Simulation summary

| Crystal | Case | Functional | Remark | Si-29 contact hyperfine constant [MHz] | b(²⁹Si) (A∥ = a + 2b) [MHz] |
|---|---|---|---|---|---|
| Si-I | Sn_Si–Coᵢ pair, charge +1, spin 1, about C2v symmetry, nucleus: Si with 3 Si at 2.34 to 2.37 Å, 1 Co at 2.49 Å and 1 Sn at 2.57 Å, 2.49 Å from the atom with the most spin, mean of 2 alike | DFT-HSE06 | the isotropic part lacks core polarization | -7.12 | 1.01 |
| 4H-SiC | Si_C–Ti_Si pair, 4H polytype, charge +1, spin 1/2, on the quasi-cubic site of C and the quasi-cubic site of Si, about C3v symmetry, nucleus: Si with 4 C at 1.88 to 2.00 Å, 6.66 Å from the atom with the most spin | r2SCAN on HSE06 geometries | the isotropic part lacks core polarization | -17.4 | -2.74 |